- CaLa2Te4 (space group I-42d): DD-RSH-CAM with spin-orbit coupling calculated band gap 1.54 eV
- Al7BN8 (space group Cm): DD-r2SCANH calculated band gap 6.04 eV
- LaInS3 (space group Pnma): r2SCAN+rVV10 calculated band gap 1.33 eV
- KLiSe (space group P4/nmm): HSE06 with spin-orbit coupling calculated band gap 3.41 eV